SrPd3Cu2 [P6/mmm] by r2SCAN+rVV10 => heat of formation -0.37 eV per atom